Ru(0001) at a terrace loading of 4.0 F/nm², etch step *RuO3 + *F → RuO3F(g) (the Ru is an adatom, and takes F from the terrace), 1.01 nm² surface cell | r²SCAN+rVV10 (remark: not checked against measurements; other bonds change too; the open-shell product is less sure) | E_rxn to the isolated products: 6.04 eV | E_des of the product from its lowest-energy adsorbed state found: 5.49 eV
bare NiSi(010), in the setting Pnma, whose b is the shortest axis, surface Si atom (bonded to 4 Ni and Si, and to Mo of the adsorbate; 0.2 Å below the adsorbate-free surface's top heavy atom) beside reacted MoCl5 (split into Cl4Mo (on Ni and Si) and Cl (on Si)), coverage 0.89 per nm² | PBEsol ΔSCF on r²SCAN+rVV10 geometries (remark: its lab check passed, but had no case like this; the thin slab distorts; the surface is metastable, as it has a lower form; other products may be lower) | Si 2p3/2 XPS peak position on a Fermi-referenced binding-energy scale calibrated with one measured line: 99.16 eV | ΔBE(Si 2p3/2) vs. the substrate peak: -0.61 eV
cadmoselite (CdSe), Sb on the Cd site | DD-RSH-CAM (remark: spin-orbit coupling matters here, and is left out) | (+1/+2) charge transition level above the VBM: 0.56 eV | (+1/+2) charge transition level below the CBM: 1.54 eV
acid dissociation [Co(C2HO4)(H2O)5]⁺(aq) ⇌ [Co(C2O4)(H2O)4](aq) + H2O + H⁺(aq), ligand, in any protonation state: oxalate | LC-ωPBE-D3(BJ)/SMD//B3LYP-D4 with no outer waters and a literature proton hydration energy (remark: the same calculation in ωB97M-V/SMD missed its lab check; the method's mean absolute error on like measurements is 4.1 log units) | acid dissociation constant (pKa) at 25 °C: -2.2
gaseous HC3N, name: cyanoacetylene | r²SCAN-D4//ωB97X-D3(BJ) (remark: this method's mean absolute error is over its lab check's limit) | ionization energy without geometry relaxation: 11.40 eV | adiabatic electron affinity Eea: 0.42 eV
B4 ZnO, Al–vacancy complex (Al_Zn–V_Zn), charge +1, spin 1, about Cs symmetry, nucleus: O with 3 Zn at 2.00 to 2.01 Å, with the most spin, mean of 2 alike | DD-PBE0 on HSE06 geometries | ¹⁷O hyperfine coupling (Axx + Ayy + Azz)/3: -25.7 MHz | b(¹⁷O) in A∥ = a + 2b: -61.8 MHz | ¹⁷O CQ: -13.0 MHz | integrated spin magnetization in the atom's Voronoi volume: 0.843 electrons
reaction of adsorbed Ti(CH3)Cl3 with adsorbed AlH2 to give adsorbed Ti(CH3)Cl2 and adsorbed AlH2Cl on Al-terminated γ-TiAl(110) | harmonic transition-state theory on r²SCAN+rVV10//rev-vdW-DF2 (remark: the same calculation in rev-vdW-DF2 missed its lab check on barriers; the slab's lower magnetic state isn't used) | 200 °C forward rate constant per site at unit coverages, log10(k/s⁻¹): 8.6 | 300 °C forward rate constant per site at unit coverages, log10(k/s⁻¹): 9.4 | 400 °C forward rate constant per site at unit coverages, log10(k/s⁻¹): 9.9
amorphous SiO2 with a methylated surface, used as a model of SiOCH, having 2.8 Si-CH3 and 1.4 OH per square nanometer, reaction O-H* + Hf(NMe2)4 → O-Hf(NMe2)3* + HNMe2 (Hf(NMe2)4 = tetrakis(dimethylamido)hafnium) at a full inhibitor layer of acetic acid (bound by AcOH + OH* → C2H3O2* + H2O; 0.7 per nm²), 1.45 nm² supercell | ωB97M-V//r²SCAN+rVV10 (remark: not checked against measurements; one patch of a glass that a learned potential made; the slab may have a lower form; the top may be a constrained point on the way into the layer) | ΔE‡ relative to the separated reactants: -0.32 eV
zinc-blende GaP (F-43m), Cu on Ga's site, charge -2 | HSE06 | nearest-neighbor Cu–P distance (4 P atoms): 2.29 Å | Cu–P stretching force constant for the 4 nearest P neighbors: 4.1 eV/Å²
P21/c monoclinic phase of ZrO2 with La dopants at 6.25% of cation sites and charge-neutralizing O vacancies at 1.56% of sites, epitaxially strained to the (001) plane of the polar phase at +1% biaxial strain, in its own lowest-energy orientation, single Zr30La2O63 SQS | r²SCAN+rVV10 | density ρ: 5.841 g/cc | ω_eff of the polar phonons: 324 cm^-1
the gas-phase reaction Ru(acac)2(CO)2 → Ru(acac)(CO)2 + acac, acac: acetylacetonate | rev-vdW-DF2//PBE0-D3(BJ) (remark: not checked against measurements) | molar enthalpy of reaction at 298 K: 331.8 kJ mol⁻¹
a-Al2O3 slab with 7.2 surface OH per nm², butyltrihydroxysilane adsorbed, 10 Pa gas pressure, 1.11 nm² cell | transition-state theory on ωB97M-V//r²SCAN+rVV10 (remark: not checked against measurements; one patch of a glass that a learned potential made; the slab has a lower form) | log10 of the fractional coverage of physisorbed or chemisorbed intact molecules in equilibrium with the gas at 250 °C, not counting reactions: 0.0
cyclo[C(CHCH3)CHCHCHCH] ring on the Ru/Si termination of CsCl-type RuSi(110) | detailed balance with unit sticking on optB88-vdW//rev-vdW-DF2 (remark: the same calculation in rev-vdW-DF2 missed its lab check on binding energies) | log10 of the rate constant for desorption in s⁻¹ at 200 °C: 1.9 | log10 of the rate constant for desorption in s⁻¹ at 300 °C: 4.8 | log10 of the rate constant for desorption in s⁻¹ at 400 °C: 6.7
gaseous ReMe3, name: trimethylrhenium | ωB97X-D3(BJ) | center-to-ligand Re-C separation: 2.038 Å | smallest C–Re–C valence angle: 113 ° | largest angle subtended at Re by two C atoms: 120 °
amorphous InGaZnO4, O atom (bonded to 4 Zn; 3.71 Å from the defect) at interstitial H (charge -1; as a hydroxyl; nearest metals Zn at 2.3 Å, Zn at 2.5 Å, Ga at 2.6 Å, Zn at 2.6 Å and Ga at 2.7 Å) | HSE06 on r²SCAN geometries (remark: such values missed their lab check; a learned potential made the glass; metals trap two of the electrons, and in HSE06 such forms are almost never as stable as charge +1) | nuclear quadrupole coupling constant C_Q of ¹⁷O: -1.96 MHz
Hf0.5Zr0.5O2 (polar orthorhombic Pca2₁) doped with Gd on 6.25% of the cation sublattice and charge-balanced by vacancies on 1.56% of O sites, zero external stress, one Hf15Zr15Gd2O63 SQS supercell, one domain, index 1 for the long axis and 3 for the polar axis, pointing along P relative to fluorite | LDA (remark: not checked against measurements) | 33 component of the piezoelectric stress tensor e: -1.60 C m⁻² | 31 component of the piezoelectric stress tensor e: -0.96 C m⁻² | 32 component of the piezoelectric stress tensor e: -1.52 C m⁻² | 15 component of the piezoelectric stress tensor e: -0.11 C m⁻² | 24 component of the piezoelectric stress tensor e: 0.72 C m⁻²